With RPBE on rescaled r2SCAN geometries (VASP), we obtain for Pb_Al at the (111) CTB in aluminium in Fm-3m (remark: not checked against measurements) a segregation energy (on the site nearest the fault plane, negative if bound) of -0.110 eV.

Calculations on an inhibitor layer of benzoic acid (bound by PhCOOH + NH2* → C7H5O2* + NH3) on amorphous Si3N4 with 4.3 NH2 and 4.3 NH per nm² (1.16 nm² cell, 0.9 molecules per nm²) with r2SCAN+rVV10 (remark: one patch of a glass that a learned potential made; the slab has a lower form) yield a mean length of the O-Si bonds to the surface of 1.71 Å, a mean Bader charge of a molecule's largest adsorbed fragment of -0.88 e and a change in the cell's dipole moment from the uninhibited surface (positive if its positive end points outward) of 0.03 e Å.

Calculations on the gas-phase reaction Zr(vinyl)(NMe2)3 → ZrH(NMe2)3 + C2H2 with transition-state theory on PBE0-D3(BJ) (remark: not checked against measurements; the saddle lies below the separated products) yield a log10 of the high-pressure rate constant in s⁻¹ (200 °C) of -8.5, a log10 of the high-pressure rate constant in s⁻¹ (300 °C) of -4.7 and a log10 of the high-pressure rate constant in s⁻¹ (400 °C) of -2.0.

With r2SCAN-D4//ωB97X-D3(BJ), we obtain for the reaction Si(CF3)Cl2(g) + e⁻ → SiCl2⁻(g) + CF3(g) (remark: not checked against measurements) a thermochemical threshold energy at 0 K of 0.47 eV.